formula  space group  system  theory  remark  result
In2HfSiO7  Cm  -  DFT-HSE06  doubtful: it includes the strain energy of another functional's geometry  formation energy -2.52 eV/atom
HfSSe  No. 8  two-dimensional crystal, layer count 2  vdW-DF3-opt2  -  electron affinity 5.27 eV
MgY2Zn2Cd2  No. 12  -  PET-MAD-S 1.6 (machine-learned potential)  -  shear modulus (Hill average) 27.85 GPa; Young's modulus (Hill average) 72.36 GPa; highest zone-centre vibration of the computed cell 267.9 cm⁻¹; energy of mixing from MgY2Zn4 and MgY2Cd4 in the C2/m structure 6.014 meV/atom; Poisson's ratio (Hill average) 0.299; longitudinal speed of sound in a polycrystal 4.027 km/s
Sr2Pd(100) slab  No. 140  7.4 Å thick layer  DFT-PBEsol  -  calculated band gap 0.00 eV